DFT results

Compound, Symmetry, Case, Functional, ⟨d_NN⟩ [Å], Mean distance d_avg of the 3 nearest atoms from the V site [Å]
divanadium carbide, "P-3m1, No. 164", using the Nb2C cell parameters, PBE, 2.072, 2.072